Calculations on MgAg2TiS4 (I-4) with GGA-PBEsol yield a hole mass (harmonic mean over directions) of 1.012 m_e, a shear modulus (Hill average) of 11.99 GPa, a Young's modulus (Hill average) of 33.89 GPa, an elastic constant C11 of 77.83 GPa and an elastic constant C12 of 58.96 GPa. With WC, we obtain for Ba4AsBr5 (Immm) a hole mass (harmonic mean over directions) of 2.479 m_e. With LDA, we obtain for NaAsS2 (C2/c) a hole mass (harmonic mean over directions) of 1.520 m_e. With GGA-PBEsol, we obtain for AgAu3Al4O8 (Imm2) (remark: doubtful) a hole mass (harmonic mean over directions) of 0.434 m_e. Calculations on ScSeS (P-1) with LDA yield a hole mass (harmonic mean over directions) of 0.357 m_e. With LAK, we obtain for AuSnAs (C2) (remark: doubtful: the gap is so narrow that the bands may be inverted) a hole mass (harmonic mean over directions) of 0.229 m_e. Calculations on KInSbH (R3m) with HSE (remark: doubtful) yield a hole mass (harmonic mean over directions) of 0.216 m_e. Calculations on an isolated sheet of AgBSe2 (P-1) (2-layer stack) with r²SCAN+D3(BJ) yield a hole mass (harmonic mean over directions) of 1.707 m_e. Calculations on an isolated sheet of CdI2 (cadmium(II) iodide) (R-3m) (1 ML) with LDA yield a hole mass (harmonic mean over directions) of 0.691 m_e. Calculations on Li2Al2SeS3 (C2) with GGA-PBEsol yield a hole mass (harmonic mean over directions) of 0.692 m_e and an energy of mixing from LiAlS2 and LiAlSe2 in the I-42d structure of 3.089 meV/atom. Calculations on BeZn3Se3S (R3m) with r²SCAN yield a hole mass (harmonic mean over directions) of 0.374 m_e, a shear modulus (Hill average) of 36.34 GPa, a Young's modulus (Hill average) of 93.26 GPa, an energy of mixing from BeZn3Se4 and BeZn3S4 in the P-43m structure of 7.880 meV/atom, a Poisson's ratio (Hill average) of 0.283 and a longitudinal speed of sound in a polycrystal of 4.998 km/s. With MS1, we obtain for GeGa2Te4 (I-4) a hole mass (harmonic mean over directions) of 0.422 m_e. With GGA-PBEsol, we obtain for ZnIn2Se3S (Cm) a hole mass (harmonic mean over directions) of 0.277 m_e, a shear modulus (Hill average) of 20.75 GPa, a Young's modulus (Hill average) of 53.00 GPa, a highest zone-centre vibration of the computed cell of 296.2 cm⁻¹, an energy of mixing from ZnIn2Se4 and ZnIn2S4 in the P-42m structure of 2.426 meV/atom and a Poisson's ratio (Hill average) of 0.277. With GGA-PBEsol, we obtain for MgAc2O4 (I4/mmm) a hole mass (harmonic mean over directions) of 1.431 m_e, a shear modulus (Hill average) of 79.38 GPa, a Young's modulus (Hill average) of 200.6 GPa, an elastic constant C11 of 256.3 GPa and an elastic constant C12 of 62.97 GPa. Calculations on Ca2PdPtO6 (P312) with LDA (remark: doubtful) yield a hole mass (harmonic mean over directions) of 2.603 m_e. Calculations on Pb3CdSSe3 (Imm2) with SCAN yield a hole mass (harmonic mean over directions) of 0.231 m_e. Calculations on SnSi3As4S4 (P1) with vdW-DF2 yield a hole mass (harmonic mean over directions) of 1.266 m_e. With GGA-PBEsol, we obtain for ordered MgSe0.6S0.2Te0.2 (Cm) a hole mass (harmonic mean over directions) of 0.669 m_e and an energy of mixing from Mg5Se4Te and Mg5S4Te in the I4/m structure of 3.297 meV/atom. With r²SCAN, we obtain for an isolated sheet of InSiTeS2 a hole mass (harmonic mean over directions) of 0.684 m_e. Calculations on ordered In0.2Al0.8As0.6Sb0.4 (Cm) with SCAN yield a hole mass (harmonic mean over directions) of 0.195 m_e. Calculations on Fr2NbSeBr5 (I4mm) with r²SCAN+SOC yield a hole mass (harmonic mean over directions) of 1.981 m_e. With SOGGA, we obtain for PbSn3S4 (Pm) a hole mass (harmonic mean over directions) of 0.166 m_e. With GGA-PBEsol, we obtain for Pb4SnSe2Te3 (C2/m) (remark: doubtful: it relaxed to a cell whose proportions differ from the given one's by over 8%) a hole mass (harmonic mean over directions) of 0.081 m_e, a shear modulus (Hill average) of 28.55 GPa, a Young's modulus (Hill average) of 71.53 GPa, an elastic constant C11 of 84.68 GPa and an elastic constant C12 of 22.67 GPa. Calculations on Pb4O2SBr2 (C2/m) with GGA-PBEsol yield a hole mass (harmonic mean over directions) of 1.251 m_e, a shear modulus (Hill average) of 14.91 GPa, a Young's modulus (Hill average) of 38.52 GPa, a Poisson's ratio (Hill average) of 0.292 and a longitudinal speed of sound in a polycrystal of 2.553 km/s. Calculations on Mg2HgSe2Te (Cmc21) with HSE yield a hole mass (harmonic mean over directions) of 0.431 m_e. With r²SCAN, we obtain for Sr2BiSbO4BrCl (Pm) a hole mass (harmonic mean over directions) of 1.502 m_e and an energy of mixing from Sr2Sb2O4BrCl and Sr2Bi2O4BrCl in the Pm structure of -1.557 meV/atom. Calculations on CsNa2TaS4 (I-42m) with mTASK (remark: doubtful) yield a hole mass (harmonic mean over directions) of 2.284 m_e. With GGA-PBEsol, we obtain for Na2Li2V4SeS7 (Cm) a hole mass (harmonic mean over directions) of 1.061 m_e, a shear modulus (Hill average) of 56.67 GPa, a Young's modulus (Hill average) of 138.2 GPa, a highest zone-centre vibration of the computed cell of 456.8 cm⁻¹, an energy of mixing from NaLiV2S4 and NaLiV2Se4 in the P-3m1 structure of 4.033 meV/atom and a Poisson's ratio (Hill average) of 0.220. Calculations on AsSeCl (C2/m) with PBEsol+D3 yield a hole mass (harmonic mean over directions) of 0.584 m_e, a shear modulus (Hill average) of 14.05 GPa, a Young's modulus (Hill average) of 36.81 GPa and a Poisson's ratio (Hill average) of 0.309. Calculations on Ca4GeTe5 (I4) with GGA-PBEsol yield a hole mass (harmonic mean over directions) of 0.722 m_e and a median energy of the optical transitions of 3.659 eV. Calculations on In10AlGaP12 (Cm) with r²SCAN yield a hole mass (harmonic mean over directions) of 0.202 m_e and an energy of mixing from In5AlP6 and In5GaP6 in the Pm structure of 0.150 meV/atom. Calculations on AgCd2GaS4 (I-42m) with r²SCAN yield a hole mass (harmonic mean over directions) of 0.549 m_e.